## gas-phase protolysis MoH2Cp2 + N2H4 → MoH(NH2NH)Cp2 + H2
transition-state theory with Eckart tunneling on PW6B95-D3(BJ)//ωB97X-D3(BJ) results
remark: the same calculation in ωB97M-V missed its lab check on rates; one step's saddle wasn't found in DFT
log10 of the high-pressure-limit rate constant (cm³ molecule⁻¹ s⁻¹) at 100 °C: -50.8
log10 of the high-pressure-limit rate constant (cm³ molecule⁻¹ s⁻¹) at 200 °C: -43.1
log10 of the high-pressure-limit rate constant (cm³ molecule⁻¹ s⁻¹) at 300 °C: -38.0
log10 of the high-pressure-limit rate constant (cm³ molecule⁻¹ s⁻¹) at 400 °C: -34.5

## c-BAs, antimony on the boron site (Sb_{B})
HSE06 hybrid DFT results
FWHM at room temperature of the luminescence from hole capture by a centre of charge +1: 0.16 eV

## amorphous InGaZnO_x (In/Ga/Zn molar ratio 2/2/1), In atom (with a share of the trapped electrons; neighbours O at 2.15, 2.21, 2.23, 2.24 and 2.30 Å; nearest metal In at 2.90 Å; 4.12 Å from the defect) at interstitial H (charge -1; as a hydroxyl; nearest metals In at 2.6 Å, In at 2.6 Å, In at 2.7 Å, Ga at 2.8 Å and In at 2.8 Å)
LAK on r²SCAN geometries results
remark: such values missed their lab check, which had only other elements; a learned potential made the glass; it may ionize in a larger cell; metals trap two of the electrons, and in HSE06 such forms are almost never as stable as charge +1
nuclear quadrupole interaction constant C_Q(¹¹⁵In): 106 MHz
quadrupolar asymmetry parameter ηQ: 0.66

## BC_ad → B_ad + Cad on Al₃Ti(110) (Al termination)
optB88-vdW//rev-vdW-DF2 results
remark: the same calculation in rev-vdW-DF2 missed its lab check; the saddle has no imaginary mode on a rigid slab; the surface itself rearranges
reaction barrier measured from the adsorbed reactant: 1.87 eV

## Ca/O co-substituted wurtzite Al₀.₆₇Sc₀.₃₃N (2.08% of cation sites Ca, 2.08% of anion sites O), zero stress, single Al₃₁Sc₁₆CaN₄₇O SQS, monodomain state
DFT (PBEsol) results
remark: not checked against measurements
piezoelectric constant e33: 2.87 C/m2
piezoelectric constant e31: -0.78 C/m2
piezoelectric constant e15: -0.26 C/m2
effective piezoelectric stress coefficient e31,f of a clamped film: -2.97 C/m2

## gaseous V(NMe2)⁺, quartet, cation of: (dimethylamido)vanadium
ωB97X-D3(BJ) results
R_V–N: 1.787 angstrom

## MoF4 adsorbed on Mo/Si-terminated tetragonal MoSi2(110)
r²SCAN+rVV10//rev-vdW-DF2 results
remark: the same calculation in rev-vdW-DF2 missed its lab check on binding energies
harmonic Gibbs free energy of adsorption at 10 Pa and 200 °C: -2.53 eV
harmonic Gibbs free energy of adsorption at 10 Pa and 300 °C: -2.23 eV
harmonic Gibbs free energy of adsorption at 10 Pa and 400 °C: -1.93 eV

## surface reaction of acac ligands with adsorbed CH₃OH to adsorbed Hacac and CH₃O on Mo(111), Hacac: acetylacetone (enol), acac: acetylacetonate
optB88-vdW//rev-vdW-DF2 results
remark: not checked against measurements
ΔE_rxn (species adsorbed separately): -0.06 eV